DFT results

crystal & symmetry & case & functional & computed smallest direct gap [eV] \\
\hline
Al$_2$GaN$_2$P & Cm & (100) plane strained biaxially by +2.4% & B3LYP & 1.935 \\
GaAlN2 & R3m & +2.4% biaxial strain in the (0001) plane & PBEsol & 2.294 \\
CdPb$_2$I$_6$ & P$\bar{3}$1m & (0001) plane strained biaxially by -2.25% & DD-RSH-CAM & 3.853 \\
InAl$_3$Si$_2$O$_{10}$ & Pnn2 & in the Al$_3$GaSi$_2$O$_{10}$ lattice & r2SCAN0 & 7.300 \\